formula; symmetry; case; functional; theoretical Kane energy parameter of the lowest vertical band-to-band transition [eV]
KCu₂ScB₂S₆; P3̄; gap: HSE06, wavelength: 589, thickness: 500; r²SCAN; 0.00
Ge2O3Se; C2; -; r²SCAN; 0.74
Zn4Ga2Te5; I41/amd; -; r²SCAN+rVV10; 1.40
InBS₂; I4/mcm; -; r²SCAN; 0.00